First-principles data

BiPa2SbO8 (I-4m2) was studied in r2SCAN meta-GGA, where its energy of formation equals -2.77 eV per atom.
Within r2SCAN+rVV10, Na1 Pb1 S3 Sb1 (Cm, #8) is found to have an energy of formation of -0.74 eV per atom.
Lu1 Mg2 O6 Sb1 (R3, #146) was studied in r2SCAN meta-GGA, where its energy of formation equals -2.74 eV per atom.
LiAuSn (F-43m) was studied in r2SCAN meta-GGA, where its energy of formation equals -0.41 eV per atom.
Within r2SCAN meta-GGA, ordered Sr0.5Ca0.5Hg (Fm-3m, #225) is found to have an energy of formation of -0.58 eV per atom.
Mo2 O8 Rb1 Sb1 (Cc, #9) was studied in r2SCAN+rVV10, where its energy of formation equals -2.05 eV per atom.
Cu3 Fe1 (P4/mmm, #123) was studied in r2SCAN meta-GGA, where its energy of formation equals 0.18 eV per atom.
Within r2SCAN meta-GGA, Mo4 Ta1 (I4/mmm, #139) is found to have an energy of formation of -0.12 eV per atom.
Within r2SCAN meta-GGA, Mg2InGa (P4/mmm) is found to have an energy of formation of -0.13 eV per atom.
NaCa3N (P3m1) was studied in DFT (PBEsol), where its energy of formation equals -0.46 eV per atom.
Zr2PoO6 (P-31m) was studied in r2SCAN meta-GGA, where its energy of formation equals -2.74 eV per atom.
Within r2SCAN meta-GGA, perovskite barium zirconium sulfide is found to have an energy of formation of -2.14 eV per atom.